Computed values

With r2SCAN+rVV10 with HSE06 band edges, we obtain for Be on Zn's site in ZnTe [F-43m] (in the growth that favours it most, with chemical potentials relative to the elements of -0.92 eV for Be and -1.07 eV for Zn) (remark: not checked against measurements) an energy of formation for net charge 0 with the electron chemical potential at the VBM of 0.11 eV and an E_form (EF at midgap) of 0.11 eV.
Calculations on an interstitial sulfur atom in TiSi2 (titanium disilicide) [Cmcm] (alternative low-energy site, S coordinated by 2 Si and 3 Ti, 1.13 Å from the nearest ideal Si position, with host Si displaced off-lattice) with RPBE on rescaled r2SCAN geometries (remark: not checked against measurements) yield an energy above the r2SCAN ground-state configuration (S coordinated by 3 Si and 2 Ti, ZPE not included) of -0.01 eV.
Calculations on initially bare rutile GeO2(110), after replacing 0.9 O per nm² by S (simulation cell with a 1.07 nm² cross-section parallel to the surface) with r2SCAN+rVV10 (remark: sensitive to the slab's thickness) yield a highest occupied state of the slab's upper half relative to the vacuum level of -7.25 eV and a LUMO energy of the top half of the slab with respect to the vacuum level of -5.95 eV.
Calculations on Co on Sn's site in rutile SnO2 [P42/mnm] (charge +1, spin 1, about C2v symmetry, nucleus: Sn with 6 O at 2.06 to 2.09 Å, 3.15 Å from the atom with the most spin, mean of 2 alike) with r2SCAN on HSE06 geometries (remark: the ground state is unsure; the isotropic part lacks core polarization) yield an isotropic ¹¹⁹Sn hyperfine coupling constant A_iso of 61.7 MHz and an A_dip(¹¹⁹Sn) (A∥ = A_iso + 2A_dip) of -0.20 MHz.
With RPBE on rescaled r2SCAN geometries, we obtain for a freestanding 0.44 nm thick membrane with (10-10) surface orientation, made of Ta2N (tantalum heminitride) [P-3m1] (5 atomic planes thick, tantalum outermost on each side, initially 0.89 Å from the tantalum plane beneath, conduction along [0001] at 300 K) (remark: not checked against measurements) a conductance per unit width in the ballistic limit of 5.42 G₀/nm, a specific ballistic conductance Gb/A of 0.938 ×10¹⁵ S/m², a conductance per unit cross section relative to bulk in the ballistic limit of 1.05 and a fraction of bulk conductivity at the same constant scattering time of 0.396.
With r²SCAN, we obtain for a Si vacancy with added 3 H near the interface of HfO2/SiO2 on Si0.75Ge0.25(001) strained to Si (3.1 Å from interface 1 into the Si0.75Ge0.25, whose upper (001) face abuts SiO2) (remark: one site in one model; the defect moves or rebonds away from this site; not checked against measurements) an Eb(3 H), free-atom reference, positive if bound, EF = E_VBM + Eg/2 of Si0.75Ge0.25 of 9.08 eV and an energy released on binding 3 free H atoms, EF = E_CBM of Si0.75Ge0.25 of 8.60 eV.
With r²SCAN, we obtain for the P_Si–H complex near the Si(001)/Si2N2O interface (3.5 Å from interface 1 on the Si side) (remark: one site in one model; includes a wider rearrangement of the stack; an unsure charge correction; not checked against measurements) a binding energy (positive = bound) relative to interstitial H located 8.4 Å into the Si, with the Fermi level at the Si valence band maximum of 2.06 eV, a binding energy with respect to the hydrogen interstitial 8.4 Å deep in the silicon (positive when bound) for a Fermi level in the middle of the silicon band gap of 2.06 eV and an energy cost of moving the bound H to an interstitial site 8.4 Å into the Si when the Fermi level lies at the Si conduction band minimum (CBM) of 2.09 eV.
Calculations on tetragonal (P42/nmc) Hf0.5Zr0.5O2 with Sr on 6.25% of the cation sites and Ta on 12.5% of the cation sites (stress-free, one quasi-random Hf13Zr13Ta4Sr2O64 cell) with PBEsol (remark: the same calculation in r2SCAN+rVV10 missed its lab check; the tetragonal cell is distorted, and is tetragonal only on average) yield a ΔE vs. Pca2_1 of 3.7 meV per formula unit.